{"formula": "CaZn2TeO6", "sg": "R3, No. 146", "xc": "CAM-B3LYP", "volume [Å³/atom]": 11.9}
{"formula": "Mo3VS3Se5", "sg": "P3m1", "xc": "PBEsol+DMFT", "largest lasting moment of a d shell in the paramagnet [μB]": 0.551, "largest instantaneous moment of a d shell [μB]": 1.837}
{"formula": "CdZnGe2O6", "sg": "C2/c, No. 15", "xc": "SevenNet-0 (machine-learned potential)", "lowest optical phonon at the zone centre (negative if imaginary) [cm⁻¹]": 61.16}
{"formula": "MgCdZn4S6", "sg": "R3m, No. 160", "case": "Zn_Cd^× center, 48-site supercell, all Δμ = 0 relative to the elemental phases", "xc": "r²SCAN", "formation energy [eV]": -0.50}
{"formula": "Ba2CuZn", "sg": "R3m", "case": "(11-20) surface, 6.7 Å film", "xc": "vdW-DF", "work function [eV]": 1.16}
{"formula": "InGaNAs", "sg": "Cm", "case": "(010) surface, 3.7 Å film", "xc": "r2SCAN+rVV10", "electron affinity [eV]": 3.67}
{"formula": "BaSnS3", "sg": "Pm-3m, No. 221", "xc": "r²SCAN", "volume [Å³/atom]": 25.7}
{"formula": "Pt2Ag", "sg": "P2/m, No. 10", "xc": "EAM (force field)", "volume [Å³/atom]": 15.1}
{"formula": "MgScRhZn (110) surface", "sg": "F-43m, No. 216", "case": "6.8 Å slab", "xc": "HSE", "calculated band gap [eV]": 0.00}
{"formula": "Ca4Sb2N (100) surface", "sg": "I4/mmm, No. 139", "case": "7.1 Å slab", "xc": "HSE", "calculated band gap [eV]": 0.00}
{"formula": "Ru2Zn11In", "sg": "P1", "case": "close pair", "xc": "OFR2", "remark": "doubtful: it includes the strain energy of another functional's geometry", "interaction energy of the pair (negative for attraction) [eV]": 0.058}
{"formula": "Ti8Mn2Co5Rh", "sg": "I4/mmm, No. 139", "xc": "PET-OMat-S (machine-learned potential)", "transverse speed of sound in a polycrystal [km/s]": 3.013, "elastic Debye temperature [K]": 423.4}
{"formula": "Sr2ZnSb2 (100) surface", "sg": "Cmc2_1, No. 36", "case": "4.6 Å slab", "xc": "r²SCAN", "mean distance to the nearest neighbour [Å]": 2.834, "distance between the film's outermost nuclei [Å]": 7.179, "shortest distance between two atoms [Å]": 2.617}
{"formula": "ScIrBi", "sg": "F-43m, No. 216", "case": "V_Ir^× center, 24-site supercell, all Δμ = 0 relative to the elemental phases", "xc": "GGA-PBEsol", "formation energy [eV]": 0.80}
{"formula": "Ca2AgCu2 (010) surface", "sg": "C2/c, No. 15", "case": "8.4 Å slab", "xc": "GGA-PBEsol", "work function [eV]": 3.16}
{"formula": "BaSr3Mg2S4Br4", "sg": "Amm2, No. 38", "xc": "HSE", "remark": "doubtful: the cell and its end members may not have kept one structure", "energy of mixing from Ba2MgS2Br2 and Sr2MgS2Br2 in the I4/mmm structure [meV/atom]": 1.948}
{"formula": "Ta2WMoC4", "sg": "P3m1, No. 156", "case": "Hf_Ta center (site 1 of 2), sublattice concentration 1/8", "xc": "r²SCAN", "substitution energy [eV]": 0.57}
{"formula": "Li18Th9As16Se2", "sg": "C2/m, No. 12", "case": "two dopants in close proximity", "xc": "SevenNet-l3i5 (machine-learned potential)", "interaction energy of the pair (negative for attraction) [eV]": 0.117}
{"formula": "NbCo2Te3", "sg": "P2_1/m, No. 11", "xc": "r2SCAN+rVV10", "density of states within about 0.4 eV of the Fermi level [states/eV per atom]": 0.457, "spin polarisation near the Fermi level [%]": -43.08, "largest spin moment on one atom [μB]": 1.632}
{"formula": "RuCu3Al8", "sg": "Pm-3m, No. 221", "case": "Pd_Cu center, sublattice concentration 1/6", "xc": "r2SCAN+SOC", "density of states within about 0.4 eV of the Fermi level [states/eV per atom]": 0.400}
{"formula": "Zr2Ni3Ir", "sg": "R-3m, No. 166", "xc": "r2SCAN+rVV10", "density of states within about 0.4 eV of the Fermi level [states/eV per atom]": 0.903}
{"formula": "Zr2TiSe6", "sg": "P-31m, No. 162", "xc": "rVV10", "elastic constant C33 [GPa]": 43.96, "elastic constant C44 [GPa]": 11.53, "Poisson's ratio (Hill average)": 0.245}
{"formula": "InGa2Al5P8", "sg": "Pm", "xc": "GGA-PBEsol", "calculated widest gap near the Fermi level [eV]": 1.452, "calculated gap between filled and empty levels [eV]": 1.452}
{"formula": "TaNbMoP3", "sg": "Amm2, No. 38", "case": "Ta_Mo^× center, 30-site supercell", "xc": "GGA-PBEsol", "density of states within about 0.4 eV of the Fermi level [states/eV per atom]": 0.299}